Task: estimate the LAK on r²SCAN geometries result for a Zn atom (neighbours O at 1.85, 1.94, 1.96 and 2.06 Å; nearest metal Zn at 2.75 Å; 4.87 Å from the defect) at an O vacancy holding one H (charge 0; as H on metal; the missing O was bonded to 2 Ga and 1 Zn; nearest metals Zn at 1.6 Å, Ga at 1.8 Å, Zn at 3.0 Å, Ga at 3.0 Å and Zn at 3.4 Å) in amorphous gallium zinc oxide with an atomic Ga:Zn ratio of 1:2 (remark: not checked against measurements; a learned potential made the glass; the isotropic part lacks core polarization; this form is never the stable one in HSE06).
Answer: a_iso(⁶⁷Zn) -6.6 MHz, ⁶⁷Zn hyperfine tensor eigenvalue closest to zero -6.0 MHz, principal ⁶⁷Zn hyperfine coupling constant of intermediate magnitude -6.6 MHz and principal ⁶⁷Zn HFCC (largest in magnitude) -7.2 MHz

Task: estimate the r2SCAN result for a Zn atom (neighbours O at 1.88, 1.91 and 1.96 Å; H at 1.57 Å; nearest metal Ga at 2.86 Å; 1.57 Å from the defect) at interstitial H (charge 0; as H on metal; nearest metals Zn at 1.6 Å, Ga at 3.5 Å, Ga at 4.1 Å, Ga at 4.2 Å and In at 4.4 Å) in InGaZnO4 (amorphous, low density, 4.75 g/cm³) (remark: a learned potential made the glass; the isotropic part lacks core polarization; this form is never the stable one in HSE06).
Answer: a_iso(⁶⁷Zn) -68.0 MHz, ⁶⁷Zn hyperfine tensor eigenvalue closest to zero -45.0 MHz, principal ⁶⁷Zn hyperfine coupling constant of intermediate magnitude -59.0 MHz and principal ⁶⁷Zn HFCC (largest in magnitude) -101 MHz

Q: What does HSE06 on r²SCAN geometries give for a Zn atom (neighbours O at 1.91, 1.92, 2.01 and 2.02 Å; nearest metal Ga at 2.94 Å; 3.72 Å from the defect) at an O vacancy holding one H (charge 0; as H on metal; the missing O was bonded to 2 Ga and 2 Zn; nearest metals Ga at 1.8 Å, Ga at 1.8 Å, Zn at 2.3 Å, Zn at 2.3 Å and Zn at 3.5 Å) in amorphous gallium zinc oxide with an atomic Ga:Zn ratio of 1:1 (remark: not checked against measurements; a learned potential made the glass; the isotropic part lacks core polarization; this form is never the stable one in HSE06)?
A: The a_iso(⁶⁷Zn) is 14.8 MHz, the ⁶⁷Zn hyperfine tensor eigenvalue closest to zero is 13.9 MHz, the principal ⁶⁷Zn hyperfine coupling constant of intermediate magnitude is 14.2 MHz and the principal ⁶⁷Zn HFCC (largest in magnitude) is 16.5 MHz.

Q: What does r2SCAN give for a Zn atom (neighbours O at 1.95, 1.98, 2.04 and 2.09 Å; nearest metal Zn at 2.92 Å; 3.44 Å from the defect) at an O vacancy holding one H (charge 0; as H on metal; the missing O was bonded to 1 In, 1 Ga and 1 Zn; nearest metals Ga at 1.8 Å, Zn at 1.9 Å, In at 2.7 Å, Zn at 3.0 Å and Zn at 3.3 Å) in amorphous In-Ga-Zn oxide (In:Ga:Zn = 2:1:2) (remark: not checked against measurements; a learned potential made the glass; it may ionize in a larger cell; the isotropic part lacks core polarization; this form is never the stable one in HSE06)?
A: The a_iso(⁶⁷Zn) is 26.3 MHz, the ⁶⁷Zn hyperfine tensor eigenvalue closest to zero is 24.9 MHz, the principal ⁶⁷Zn hyperfine coupling constant of intermediate magnitude is 25.6 MHz and the principal ⁶⁷Zn HFCC (largest in magnitude) is 28.3 MHz.

Task: estimate the LAK on r²SCAN geometries result for a Zn atom (neighbours O at 1.94, 1.97, 2.00, 2.23 and 2.45 Å; nearest metal Zn at 2.82 Å; 5.32 Å from the defect) at an O vacancy holding one H (charge 0; as H on metal; the missing O was bonded to 1 In, 1 Ga and 2 Zn; nearest metals Ga at 1.8 Å, Zn at 2.3 Å, In at 2.5 Å, Zn at 2.5 Å and Ga at 3.4 Å) in amorphous oxide with a metal composition of In:Ga:Zn = 1:1:2 (remark: not checked against measurements; a learned potential made the glass; the isotropic part lacks core polarization; this form is never the stable one in HSE06).
Answer: a_iso(⁶⁷Zn) 7.3 MHz, ⁶⁷Zn hyperfine tensor eigenvalue closest to zero 6.2 MHz, principal ⁶⁷Zn hyperfine coupling constant of intermediate magnitude 6.8 MHz and principal ⁶⁷Zn HFCC (largest in magnitude) 8.9 MHz

Task: estimate the LAK on r²SCAN geometries result for a Zn atom (neighbours O at 1.93, 1.95, 1.96 and 2.00 Å; nearest metal Ga at 2.96 Å; 2.84 Å from the defect) at an O vacancy (charge +1; the missing O was bonded to 1 Ga and 2 Zn; nearest metals Ga at 1.8 Å, Zn at 1.9 Å, Zn at 2.6 Å, Zn at 2.8 Å and Zn at 2.9 Å) in amorphous gallium zinc oxide with an atomic Ga:Zn ratio of 1:5 (remark: not checked against measurements; a learned potential made the glass; the isotropic part lacks core polarization; this form is never the stable one in HSE06).
Answer: a_iso(⁶⁷Zn) -9.3 MHz, ⁶⁷Zn hyperfine tensor eigenvalue closest to zero -8.7 MHz, principal ⁶⁷Zn hyperfine coupling constant of intermediate magnitude -9.5 MHz and principal ⁶⁷Zn HFCC (largest in magnitude) -9.7 MHz

Q: What does LAK on r²SCAN geometries give for a Zn atom (neighbours O at 1.89, 1.92, 2.13 and 2.14 Å; H at 1.93 Å; nearest metal Ga at 2.88 Å; 1.93 Å from the defect) at interstitial H (charge 0; as H on metal; nearest metals Zn at 1.8 Å, Zn at 1.9 Å, Zn at 2.8 Å, Zn at 3.1 Å and Ga at 3.3 Å) in amorphous Ga-Zn oxide (Ga:Zn = 2:1) (remark: a learned potential made the glass; the isotropic part lacks core polarization; this form is never the stable one in HSE06)?
A: The a_iso(⁶⁷Zn) is -40.8 MHz, the ⁶⁷Zn hyperfine tensor eigenvalue closest to zero is -34.3 MHz, the principal ⁶⁷Zn hyperfine coupling constant of intermediate magnitude is -39.0 MHz and the principal ⁶⁷Zn HFCC (largest in magnitude) is -49.2 MHz.

Q: What does r2SCAN give for a Zn atom (neighbours O at 1.87, 1.88 and 1.99 Å; nearest metal Ga at 2.98 Å; 1.96 Å from the defect) at an O vacancy (charge +1; the missing O was bonded to 1 Ga and 2 Zn; nearest metals Ga at 1.8 Å, Zn at 2.0 Å, Zn at 2.8 Å, Zn at 3.0 Å and Zn at 3.3 Å) in amorphous oxide with a metal composition of In:Ga:Zn = 2:1:1 (remark: not checked against measurements; a learned potential made the glass; the isotropic part lacks core polarization; this form is never the stable one in HSE06)?
A: The a_iso(⁶⁷Zn) is 19.5 MHz, the ⁶⁷Zn hyperfine tensor eigenvalue closest to zero is 10.2 MHz, the principal ⁶⁷Zn hyperfine coupling constant of intermediate magnitude is 17.1 MHz and the principal ⁶⁷Zn HFCC (largest in magnitude) is 31.2 MHz.

Task: estimate the HSE06 on r²SCAN geometries result for a Zn atom (neighbours O at 2.00, 2.02 and 2.06 Å; nearest metal Zn at 2.72 Å; 2.1 Å from the defect) at an O vacancy (charge +1; the missing O was bonded to 1 Ga and 3 Zn; nearest metals Zn at 1.8 Å, Zn at 2.1 Å, Zn at 2.3 Å, Ga at 2.7 Å and Zn at 2.9 Å) in amorphous In-Ga-Zn oxide (In:Ga:Zn = 1:3:6) (remark: not checked against measurements; a learned potential made the glass; the isotropic part lacks core polarization; this form is never the stable one in HSE06).
Answer: a_iso(⁶⁷Zn) 330 MHz, ⁶⁷Zn hyperfine tensor eigenvalue closest to zero 319 MHz, principal ⁶⁷Zn hyperfine coupling constant of intermediate magnitude 320 MHz and principal ⁶⁷Zn HFCC (largest in magnitude) 351 MHz

Task: estimate the LAK on r²SCAN geometries result for a Zn atom (neighbours O at 1.94, 1.97, 1.97 and 2.03 Å; nearest metal Zn at 2.74 Å; 4.12 Å from the defect) at an O vacancy (charge +1; the missing O was bonded to 1 In and 2 Ga; nearest metals Ga at 1.8 Å, In at 2.3 Å, Ga at 2.6 Å, Ga at 3.4 Å and Ga at 3.8 Å) in amorphous oxide with a metal composition of In:Ga:Zn = 2:3:1 (remark: not checked against measurements; a learned potential made the glass; the isotropic part lacks core polarization; this form is never the stable one in HSE06).
Answer: a_iso(⁶⁷Zn) 27.0 MHz, ⁶⁷Zn hyperfine tensor eigenvalue closest to zero 26.0 MHz, principal ⁶⁷Zn hyperfine coupling constant of intermediate magnitude 26.1 MHz and principal ⁶⁷Zn HFCC (largest in magnitude) 28.8 MHz

Q: What does HSE06 on r²SCAN geometries give for a Zn atom (neighbours O at 1.92, 1.97, 1.99 and 2.03 Å; H at 2.02 Å; nearest metal Zn at 2.94 Å; 2.02 Å from the defect) at interstitial H (charge 0; as H on metal; nearest metals Zn at 1.8 Å, Zn at 2.0 Å, In at 2.4 Å, Zn at 2.6 Å and In at 3.0 Å) in amorphous oxide with a metal composition of In:Ga:Zn = 1:1:4 (remark: a learned potential made the glass; the structure isn't a minimum in HSE06; the isotropic part lacks core polarization; this form is never the stable one in HSE06)?
A: The a_iso(⁶⁷Zn) is -25.5 MHz, the ⁶⁷Zn hyperfine tensor eigenvalue closest to zero is -18.0 MHz, the principal ⁶⁷Zn hyperfine coupling constant of intermediate magnitude is -28.4 MHz and the principal ⁶⁷Zn HFCC (largest in magnitude) is -30.3 MHz.

Q: What does r2SCAN give for a Zn atom (neighbours O at 1.95, 2.02, 2.02 and 2.11 Å; H at 1.69 Å; nearest metal Zn at 2.95 Å; 1.69 Å from the defect) at interstitial H (charge 0; as H on metal; nearest metals Zn at 1.7 Å, Zn at 1.7 Å, Zn at 2.4 Å, Zn at 2.7 Å and Zn at 2.8 Å) in amorphous indium zinc oxide with an atomic In:Zn ratio of 1:5 (remark: a learned potential made the glass; the isotropic part lacks core polarization; this form is never the stable one in HSE06)?
A: The a_iso(⁶⁷Zn) is -40.5 MHz, the ⁶⁷Zn hyperfine tensor eigenvalue closest to zero is -22.4 MHz, the principal ⁶⁷Zn hyperfine coupling constant of intermediate magnitude is -38.3 MHz and the principal ⁶⁷Zn HFCC (largest in magnitude) is -60.8 MHz.

Q: What does HSE06 on r²SCAN geometries give for a Zn atom (neighbours O at 1.96, 1.96, 2.14, 2.25 and 2.45 Å; H at 2.00 Å; nearest metal Zn at 2.74 Å; 2.0 Å from the defect) at interstitial H (charge 0; as H on metal; nearest metals Zn at 1.7 Å, Zn at 2.0 Å, Zn at 2.2 Å, Zn at 2.7 Å and Zn at 2.8 Å) in amorphous indium zinc oxide with an atomic In:Zn ratio of 1:3 (remark: a learned potential made the glass; the structure isn't a minimum in HSE06; the isotropic part lacks core polarization; this form is never the stable one in HSE06)?
A: The a_iso(⁶⁷Zn) is -28.2 MHz, the ⁶⁷Zn hyperfine tensor eigenvalue closest to zero is -24.2 MHz, the principal ⁶⁷Zn hyperfine coupling constant of intermediate magnitude is -28.9 MHz and the principal ⁶⁷Zn HFCC (largest in magnitude) is -31.4 MHz.

Q: What does HSE06 on r²SCAN geometries give for the metal with the most spin at an O vacancy (charge +1) in amorphous oxide with a metal composition of In:Ga:Zn = 5:1:6 (remark: not checked against measurements; a learned potential made the glass; the isotropic part lacks core polarization; such forms are almost never the stable ones; most sites may ionize in a larger cell)?
A: The isotropic ⁶⁷Zn hyperfine coupling (mean over 4 sites where that is Zn) is 200 MHz, the isotropic ⁶⁷Zn hyperfine coupling (lowest of 4 sites where that is Zn) is 154 MHz, the isotropic ⁶⁷Zn hyperfine coupling (highest of 4 sites where that is Zn) is 268 MHz and the scatter (1σ) of the isotropic ⁶⁷Zn hyperfine coupling (over 4 sites where that is Zn) is 52 MHz.

Q: What does LAK on r²SCAN geometries give for a Zn atom (neighbours O at 1.93, 1.96, 2.02 and 2.24 Å; nearest metal Ga at 2.89 Å; 4.42 Å from the defect) at an O vacancy holding one H (charge 0; as H on metal; the missing O was bonded to 3 Ga; nearest metals Ga at 1.9 Å, Ga at 1.9 Å, Ga at 2.0 Å, Ga at 3.6 Å and Zn at 3.7 Å) in amorphous gallium zinc oxide with an atomic Ga:Zn ratio of 5:1 (remark: not checked against measurements; a learned potential made the glass; the isotropic part lacks core polarization; this form is never the stable one in HSE06)?
A: The a_iso(⁶⁷Zn) is 15.0 MHz, the ⁶⁷Zn hyperfine tensor eigenvalue closest to zero is 14.2 MHz, the principal ⁶⁷Zn hyperfine coupling constant of intermediate magnitude is 14.3 MHz and the principal ⁶⁷Zn HFCC (largest in magnitude) is 16.5 MHz.

Task: estimate the HSE06 on r²SCAN geometries result for a Zn atom (neighbours O at 1.90, 1.95 and 1.96 Å; nearest metal Ga at 2.88 Å; 1.91 Å from the defect) at an O vacancy (charge +1; the missing O was bonded to 1 Ga and 3 Zn; nearest metals Ga at 1.8 Å, Zn at 1.9 Å, Zn at 2.4 Å, Zn at 2.4 Å and Zn at 3.3 Å) in amorphous oxide with a metal composition of In:Ga:Zn = 2:1:3 (remark: not checked against measurements; a learned potential made the glass; it may ionize in a larger cell; the isotropic part lacks core polarization; this form is never the stable one in HSE06).
Answer: a_iso(⁶⁷Zn) 136 MHz, ⁶⁷Zn hyperfine tensor eigenvalue closest to zero 127 MHz, principal ⁶⁷Zn hyperfine coupling constant of intermediate magnitude 127 MHz and principal ⁶⁷Zn HFCC (largest in magnitude) 153 MHz

Task: estimate the HSE06 on r²SCAN geometries result for a Zn atom (neighbours O at 1.86, 1.87 and 1.94 Å; nearest metal Zn at 2.78 Å; 2.64 Å from the defect) at interstitial H (charge 0; as H on metal; nearest metals Zn at 1.7 Å, Zn at 2.6 Å, Ga at 2.9 Å, Ga at 3.2 Å and Zn at 3.3 Å) in amorphous oxide with a metal composition of In:Ga:Zn = 1:2:1 (remark: a learned potential made the glass; the structure isn't a minimum in HSE06; the isotropic part lacks core polarization; this form is never the stable one in HSE06).
Answer: a_iso(⁶⁷Zn) -16.3 MHz, ⁶⁷Zn hyperfine tensor eigenvalue closest to zero -16.0 MHz, principal ⁶⁷Zn hyperfine coupling constant of intermediate magnitude -16.2 MHz and principal ⁶⁷Zn HFCC (largest in magnitude) -16.8 MHz

Q: What does r2SCAN give for a Zn atom (neighbours O at 1.89, 1.90, 2.12 and 2.19 Å; nearest metal Ga at 2.87 Å; 3.87 Å from the defect) at an O vacancy (charge +1; the missing O was bonded to 2 Ga and 1 Zn; nearest metals Ga at 1.9 Å, Ga at 1.9 Å, Zn at 2.8 Å, Ga at 3.2 Å and Ga at 3.3 Å) in amorphous In-Ga-Zn oxide (In:Ga:Zn = 1:3:2) (remark: not checked against measurements; a learned potential made the glass; the isotropic part lacks core polarization; this form is never the stable one in HSE06)?
A: The a_iso(⁶⁷Zn) is -5.1 MHz, the ⁶⁷Zn hyperfine tensor eigenvalue closest to zero is -4.9 MHz, the principal ⁶⁷Zn hyperfine coupling constant of intermediate magnitude is -5.1 MHz and the principal ⁶⁷Zn HFCC (largest in magnitude) is -5.4 MHz.

Q: What does LAK on r²SCAN geometries give for a Zn atom (neighbours O at 1.93, 1.99, 2.02 and 2.10 Å; H at 1.90 Å; nearest metal Zn at 2.89 Å; 1.9 Å from the defect) at interstitial H (charge 0; as H on metal; nearest metals Zn at 1.7 Å, Zn at 1.9 Å, In at 2.7 Å, Ga at 3.1 Å and In at 3.3 Å) in amorphous In-Ga-Zn oxide (In:Ga:Zn = 3:1:2) (remark: a learned potential made the glass; the structure isn't a minimum in HSE06; the isotropic part lacks core polarization; this form is never the stable one in HSE06)?
A: The a_iso(⁶⁷Zn) is -36.7 MHz, the ⁶⁷Zn hyperfine tensor eigenvalue closest to zero is -26.2 MHz, the principal ⁶⁷Zn hyperfine coupling constant of intermediate magnitude is -38.5 MHz and the principal ⁶⁷Zn HFCC (largest in magnitude) is -45.2 MHz.

Task: estimate the HSE06 on r²SCAN geometries result for a Zn atom (neighbours O at 1.89, 1.97, 2.07 and 2.10 Å; H at 1.76 Å; nearest metal In at 3.00 Å; 1.76 Å from the defect) at interstitial H (charge 0; as H on metal; nearest metals Zn at 1.8 Å, Zn at 1.8 Å, In at 2.9 Å, In at 3.0 Å and Zn at 3.2 Å) in amorphous indium zinc oxide with an atomic In:Zn ratio of 1:1 (remark: a learned potential made the glass; the structure isn't a minimum in HSE06; the isotropic part lacks core polarization; this form is never the stable one in HSE06).
Answer: a_iso(⁶⁷Zn) -28.1 MHz, ⁶⁷Zn hyperfine tensor eigenvalue closest to zero -9.3 MHz, principal ⁶⁷Zn hyperfine coupling constant of intermediate magnitude -36.4 MHz and principal ⁶⁷Zn HFCC (largest in magnitude) -38.6 MHz